We ran BEEF-vdW on Pt substituting for Cu in Ni3Cu2Ga (P-3m1) (1 in 12) and found that its density of states within about 0.4 eV of the Fermi level is 0.524 states/eV per atom.